First-principles data

Ag on the Hf site in monoclinic hafnium oxide (charge +2, spin 1/2, about C1 symmetry, nucleus: Hf with 7 O at 2.02 to 2.24 Å, 2.15 Å from the atom with the most spin) was studied in PBEsol on HSE06 geometries (remark: the isotropic part lacks core polarization), where its isotropic component of the ¹⁷⁷Hf hyperfine tensor equals -13.6 MHz and its axial part (A∥ − A_iso)/2 of the ¹⁷⁷Hf hyperfine tensor equals 0.10 MHz.